Calculated properties

According to B3LYP-D4/C-PCM, Si(OH)3-OSiF3 dissolved in water (unreacted, with the bond to be attacked shown as a dash) has a Si-O distance (bond to the leaving group) of 1.644 Å. According to HSE06 (relaxed in HSE06), a substitutional nitrogen impurity (N_O) in an amorphous oxide of In and Zn in the atomic ratio 1:3 (O site, d(O–Zn) = 1.93, 2.02, 2.03 Å and d(O–In) = 2.11 Å in the defect-free cell) (remark: a learned potential made the glass; not checked against measurements, and a related check on crystals missed; one site in one model) has a transition level below conduction band (+1/0) of 0.62 eV, a transition level below conduction band (0/-1) of 0.76 eV, a transition level above valence band (+1/-1) of 1.43 eV, a transition level above valence band (+1/0) of 1.50 eV and a transition level above valence band (0/-1) of 1.36 eV.